a-InGaZnO (In:Ga:Zn = 3:2:1), O atom (bonded to 2 In, 1 Ga and 1 Zn; 3.42 Å from the defect) at an O vacancy (charge 0; the missing O was bonded to 2 In, 1 Ga and 1 Zn; nearest metals In at 1.7 Å, Ga at 1.8 Å, Zn at 2.2 Å, In at 2.4 Å and In at 3.4 Å) by r2SCAN (remark: such values missed their lab check; a learned potential made the glass) => ¹⁷O quadrupolar coupling constant C_Q 1.52 MHz, electric field gradient asymmetry parameter 0.73
bare (0001)-oriented cobalt surface, O atom (bonded to C, and to 3 Co of the surface) of intact adsorbed butanal, coverage 1.19 per nm² by r2SCAN ΔSCF on r2SCAN+rVV10 geometries (remark: its lab check passed, but had no case like this) => O 1s BE (vs. EF, one-point calibration to experiment) 531.32 eV
m-hafnium oxide, Os_Hf defect, charge +1, spin 3/2, about C1 symmetry, nucleus: O with 1 Os at 1.95 Å and 2 Hf at 2.19 to 2.22 Å, 1.95 Å from the atom with the most spin by r2SCAN on HSE06 geometries (remark: in a test radical the isotropic part was over 25% off the all-electron value) => ¹⁷O isotropic hyperfine coupling constant -7.64 MHz, anisotropic part b of the ¹⁷O hyperfine interaction (A∥ = a_iso + 2b) -4.84 MHz
NH3 attack on an Al(OH)2(H2O)-OAl(OH)2(H2O) cluster representing Al2O3 with Al–O bond rupture in aqueous medium, 3 further explicit waters, etchant at 1 mol/L, a path on which the metal first binds the new group by ωB97M-V/SMD//B3LYP-D4 (remark: this method missed its lab check; includes the metal's uptake of water; the metal may hold too few waters; forms with a further bridge, which can be much lower, were left out) => electronic energy of the post-reaction complex with respect to the separated reactants -89.6 kJ/mol
reaction Sc(Me-amd)3* → Sc(Me-amd)2* + Me-amd* on Al/Sc-terminated Al3Sc(111) precovered with 6.9 H per nm², 2.03 nm² cell, Me-amd: N,N'-dimethylacetamidinate by optB88-vdW//rev-vdW-DF2 (remark: the same calculation in rev-vdW-DF2 missed its lab check on clean surfaces' barriers; the layer rearranges into a higher form than its reference, and a lower one may exist; the search may have missed a lower arrangement of the layer; it binds differently on the clean surface) => difference in gas-referenced transition-state energy between the covered and clean surfaces (covered − clean) 0.71 eV
Al(111) with no preadsorbed species, band of the antisymmetric deformation of CH3 bonded to Si (mixed with the antisymmetric deformation of CH3 bonded to Al; 4 modes per cell) at the reacting site after the step SiMe3* → SiMe2* + Me* (earlier: SiMe3(NMe2) dissociates at its bond to NMe2), 1.1 nm² cell by r2SCAN+rVV10 (remark: not checked against measurements; the product may have lower forms) => IR intensity per cell from the dynamic dipole normal to the surface 2.1 km/mol
MoO(OH)Br2 adsorbed on Mo/Si-terminated tetragonal MoSi2(110) by rev-vdW-DF2 => adsorbate O–H bond length 0.97 Å
extra Sn atom in porous OSG (SiCOH) with CH3:Si = 2:3, mean over cells' lowest sites by HSE06 on r2SCAN geometries (remark: not checked against measurements; the glass is a bond-switching model) => ε(2+/1+) − Ev 2.26 eV, ε(1+/0) − Ev 3.65 eV
polar orthorhombic Hf0.75Zr0.25O2 (space group 29) with cation-site Ca at 3.12% and compensating O vacancies on 1.56% of the O sublattice, stress-free, one quasi-random Hf23Zr8CaO63 cell, uniform polarization reversal with the polar and spacer layers swapping roles by PBEsol (remark: the same calculation in r2SCAN+rVV10 missed its lab check; another path to the same state is lower; real films switch at far lower fields) => Ec,int from the path's maximum slope, forward direction 16.7 MV/cm, intrinsic Ec from the steepest slope of the path (backward) 14.9 MV/cm
a bilayer of GaSe-type GaInS2 (S-Ga-In-S from the bottom) on SnSe2 midway between AbC AccA and AbC BaaB stacking, sites lettered from the bottom, anions in capitals, strained to a common lattice by optB86b-vdW (remark: not checked against measurements) => potential step ΔV (upper minus lower vacuum) -271.8 mV
α-cristobalite SiO2(101) with 4.9 single silanols per nm², Mn atom (in HMnO; bonded to O, and to 2 O of the surface) of the adsorbed product of the step O-Mn(EtCp)* + H2O → O-Mn(OH)* + EtCpH (earlier: Mn(EtCp)2 binds at O-H and loses EtCp as EtCpH), coverage 0.61 per nm² by HSE06 ΔSCF on r2SCAN+rVV10 geometries (remark: not checked against measurements; the product may have lower forms; less sure, as electrons probably drifted into a level that the hole pulls down; about the mean of a spin-split line; less sure for a transition metal in a compound) => core-level Mn 2p3/2 binding-energy shift (relative to Mn bonded to 8 C in gaseous Mn(MeCp)(CO)3) 2.28 eV
Al7BN8 (Cm, no. 8), Au_i defect, an ordered alloy, in the growth that favours it most, with chemical potentials relative to the elements of 0 eV for Au by r2SCAN with HSE06 band edges (remark: a lower state may be missing; not checked against measurements) => formation energy at the VBM for charge state +2 1.90 eV, formation energy at the VBM for charge state +1 2.14 eV, formation energy at the VBM for charge state 0 6.09 eV, formation energy at the VBM for charge state -1 9.68 eV, formation energy at the VBM for charge state -2 14.27 eV, formation energy at the VBM for charge state -3 18.95 eV
molybdenum phosphide (P-6m2, no. 187), vacancy-assisted rhenium migration, on Mo's site, paired with a vacancy of Mo by r2SCAN (remark: not checked against measurements; activation energies built on it missed their lab check) => migration energy in the (001) plane 4.08 eV, Em (3D), upper bound 5.53 eV, E_saddle,max (solute hops) − E_min (solute–vacancy pair) 4.08 eV
zinc-blende gallium arsenide, Ga_As-S_As, in its lowest form at each charge by HSE06 => relaxation volume in charge state 0 2.2 Å3, minimum dE_f/dε over defect orientations for biaxial tensile strain in the (001) plane, charge state 0 -24 meV/%, (dE_f/dε_∥)_max over orientations, (001) biaxial strain, tension positive, q = 0 -3 meV/%, rate of change of the formation energy with uniaxial-stress tensile strain along [110], q = 0, lowest value over orientations -30 meV/%, highest slope of formation energy vs. tensile strain among defect orientations, uniaxial stress along [110], charge 0 18 meV/%
a-InGaZnO (In:Ga:Zn = 2:1:1), hydroxyl's O at interstitial H (charge +1) by r2SCAN with a full core hole (remark: such values missed their lab check; a learned potential made the glass; some sites aren't minima in HSE06; some sites include a lasting rearrangement of the glass) => O K-edge XAS onset energy averaged over 33 sites (at a cross section of 0.25 Mb, broadened by 1 eV, aligned to the experimental ZnO peak) 533.49 eV, O K-edge onset (σ = 0.25 Mb, 1 eV broadening, calibrated to expt. ZnO peak, min. of 33 sites) 532.72 eV, photon energy at which the O K-edge absorption cross-section rises to 0.25 Mb (highest of 33 sites, 1 eV broadening, calibrated on the experimental ZnO peak) 534.55 eV, SD (1σ) of the O K-edge XANES onset energy over 33 sites 0.44 eV, site-averaged oxygen K-edge X-ray absorption onset for the 7 atoms bound to 2 indium and 1 zinc (taken at 0.25 Mb after 1 eV broadening and calibration to the experimental peak of ZnO) 533.16 eV, 8-site average of the K-shell photoabsorption threshold Eth of O in 3-fold In coordination (0.25 Mb crossing, 1 eV smearing, calibrated to the experimental ZnO peak position) 533.27 eV
nickel monoaluminide (Pm-3m, no. 221), under a constant hydrostatic tension of 2 GPa, in tension along [100], other stresses relaxed, stress and strain counted from the hydrostatic state by r2SCAN (remark: past the first instability in r2SCAN) => lateral strain in the [010] direction at 55% elongation -11.2 %, lateral strain in the [010] direction at 57.5% elongation -11.2 %, lateral strain in the [010] direction at 60% elongation -11.3 %, lateral strain in the [010] direction at 62.5% elongation -11.4 %, lateral strain in the [010] direction at 65% elongation -11.5 %, lateral strain in the [010] direction at 67.5% elongation -11.5 %
clean β-Ga2O3(010) surface, etch step *OH + *OH → *O + H2O(g) (H2O forming from OH and a neighbouring OH; once the site has reacted with 2 HF), 1.37 nm² cell by HSE06-D3(BJ)//r2SCAN+rVV10 (remark: not checked against measurements; a higher saddle may lie on the way; the initial surface may have a lower form; the product is barely a minimum; the saddle covers only a later part of the step; the saddle covers only part of the step; the surface is metastable, as it has a lower form) => reverse activation energy relative to the adsorbed products 0.03 eV
thermal ALD cycle Ni(CO)4 → purge → AlI3 → purge → H2 → purge for Ni2Al3 on the Al-terminated (10-11) surface of Ni2Al3, doses: 10 Pa for 2 s then 100 Pa for 10 s then 100 Pa for 10 s, with 5 s purges by a mean-field microkinetic model on r2SCAN+rVV10//rev-vdW-DF2 (worse than guessing on published processes) (remark: this model missed its lab check; growth from the precursor alone may be false; the model has no sink for the precursor's carbon, so any that stays limits growth; unlimited, CVD-like growth from an endless supply of gas, off the film's composition, with solid C favoured; the precursor alone deposits more if its residues can form a compound; not yet steady) => net Al loading per cycle at T = 400 °C 0.012 atoms/nm², net Ni loading per cycle at T = 400 °C 5400 atoms/nm²
InGaZnO4 (amorphous), O atom (bonded to 1 Ga and 2 Zn; 3.58 Å from the defect) at interstitial H (charge -1; as H on metal; nearest metals Ga at 1.7 Å, Zn at 1.7 Å, Zn at 2.7 Å, Ga at 3.3 Å and Ga at 3.3 Å) by r2SCAN (remark: not checked against measurements; a learned potential made the glass; usually not the lowest form at this charge; includes a lasting rearrangement of the glass; without the cell's charged background, about 0.2 eV higher per unit of positive charge; with the core hole its sign may differ) => initial-state O 1s core-level binding energy shift relative to the O average in the defect-free film -0.22 eV, O 1s BE shift (initial state only, same atom, defective minus pristine) -0.04 eV
the gas-phase abstraction Rh(Me-amd)(CO)2 + O → Rh(CH3NC(CH2)NCH3)(CO)2 + OH, Me-amd: N,N'-dimethylacetamidinate by ωB97M-V//ωB97X-D3(BJ) (remark: this method missed its lab check on activation energies; the saddle lies below the separated products) => ΔH‡(298 K) relative to separated reactants on the triplet surface -30.5 kJ/mol
phosphosilicate glass with one P to eight Si (modelled as Si32P4O74), reaction Si-O + H2S → Si-SH + H-O of one molecule with one Si-O bond, at one 1.63 Å bond picked for a low product, with the attacked Si bonded to 4 O, and the leaving O to 2 Si at an angle of 137° to the bond by rev-vdW-DF2 on r2SCAN+rVV10 geometries (remark: the same calculation in r2SCAN+rVV10 missed its lab check on reaction energies; the glass is a bond-switching model) => reaction energy ΔE referenced to the isolated molecule and the bare glass, negative if favorable 0.11 eV
the aqueous oxidation of the Si-Si bond of SiH(NH2)2-SiH3 (a cluster model of silicon-rich nitride) by HO2⁻, 3 further explicit waters, etchant at 1 mol/L, multistep oxidation by DLPNO-CCSD(T)/CBS//B3LYP-D4 plus ωB97M-V/SMD solvation (remark: this method missed its lab check; the change with temperature is unreliable; probably overstates the barrier, as another protonated group would leave first) => log10 of the per-bond transition state theory rate in s⁻¹ at 80 °C in 1 M etchant 6.7
short-circuited Ru(0001)/wurtzite Al0.67Sc0.33N(0001)/Ru(0001) capacitor, 8 cation planes thick, ordered alloy with zigzag chains of the rarer cation, hcp Ru strained to fit the film, abrupt single-domain model, with 2/3 N added for each outermost cation at its top interface, polarized away from the top interface by PBEsol on r2SCAN+rVV10 geometries (remark: the same calculation in HSE06 missed its lab check) => Schottky barrier for electrons ΦBn (P away from the contact) 2.03 eV, electron Schottky barrier height with polarization pointing toward the interface 1.32 eV, φBp at the interface where P points from the electrode into the film 0.61 eV, hole Schottky barrier height with polarization pointing toward the interface 1.32 eV
dicobalt silicide (Pnma, no. 62), random substitution of silicon by cobalt, 3.1 per 100 lattice sites, or 9% of the Si sites, begun with parallel moments, atoms at rest, averaged over directions, two spin channels in parallel by PBEsol + Kubo-Greenwood (remark: may be somewhat high, as the method gives the perfect crystal a resistivity too; spin mixing could raise it; unreliable and perhaps mostly an artifact, as the method gives even the perfect crystal a sizable resistivity; the host has few or slow carriers, so it may be off severalfold; functionals differ widely on it; any ferromagnetism of this host is weak, and may not be real) => ρ_res 96.6 μΩ cm, ρ_res/c (c = defect concentration) 31 μΩ cm per % of sites
aqueous [Co(C5H7O2)(H2O)4]²⁺ ion, octahedral, singlet, ligand bound by 2 carbonyl O; ligand, in any protonation state: acetylacetonate by ωB97M-V/SMD//B3LYP-D4 with 12 explicit outer waters => net intrinsic atomic orbital charge of the outer-sphere water molecules 0.67 e
vacancy of Sn beside an adatom of H in free-standing monolayer 1T-SnS2 by r2SCAN+rVV10 + SOC (remark: the same atoms are lower as another defect; such values missed their lab check) => ε(2+/1+) − Ev -0.69 eV, Ec − ε(2+/1+) 2.65 eV, (+2/+1) charge transition level relative to the vacuum level -7.80 eV
bilayer of H-MoSeTe (Se-Mo-Te from the bottom) on H-MoSeTe (Te-Mo-Se from the bottom) in AbA AcA stacking, sites lettered from the bottom, anions in capitals by rev-vdW-DF2 (remark: not checked against measurements; sensitive to the choice of valence shells) => total energy relative to the AbA BaB configuration 82.21 meV per unit cell, interlayer gap Δz between the interfacial atomic planes 3.724 Å
SiH2I adsorbed at 2.9 PF3 nm⁻² precoverage on the Ni-terminated δ-Ni2Si(100) surface (axes b<a<c), 1.05 nm² cell by optB88-vdW//rev-vdW-DF2 (remark: the same calculation in rev-vdW-DF2 missed its lab check on clean surfaces; the layer rearranges into a higher form than its reference, and a lower one may exist) => formation energy relative to SiH4(g), HI(g) and H2(g) -2.54 eV
5 MoI4(g) + 16 SiH2I2(g) → Mo5Si3(s) + 13 SiI4(g) + 16 H2(g) by ωB97M(2) with measured sublimation enthalpies and rev-vdW-DF2's formation energy of the solid (remark: the same calculation in ωB97M-V missed its lab check) => ΔH_rxn(298 K) -14.57 eV
diamond cubic Si (Fd-3m), Zn on Si's site next to interstitial Co, charge 0, spin 1/2, about Cs symmetry, nucleus: Zn with 4 Si at 2.29 to 2.60 Å and 1 Co at 2.40 Å, part of the defect, 2.4 Å from the atom with the most spin by HSE06 (remark: the ground state is unsure; may be spin-contaminated; the isotropic part lacks core polarization) => a_iso(⁶⁷Zn) -0.59 MHz, ⁶⁷Zn dipolar hyperfine coupling T (A∥ = a_iso + 2T) -6.67 MHz
a-GaZnO (Ga:Zn = 1:2), Zn atom (bonded to 5 O; to 4 O without the defect; 3.94 Å from the defect) at an O vacancy (charge +2; the missing O was bonded to 2 Ga and 2 Zn; nearest metals Zn at 2.1 Å, Ga at 2.5 Å, Ga at 2.6 Å, Ga at 2.6 Å and Zn at 2.7 Å) by HSE06 on r2SCAN geometries (remark: such values missed their lab check; a learned potential made the glass) => nuclear quadrupole coupling constant C_Q of ⁶⁷Zn 26.8 MHz
1T-PtSe2-monolayer-supported In4 cluster, unreacted with the surface by HSE06+D3(BJ)//r2SCAN+rVV10 (remark: the same calculation in r2SCAN+rVV10 missed its lab check; the program warned about an electronic state) => energy of the heaped or upright form relative to the flat-lying form 0.71 eV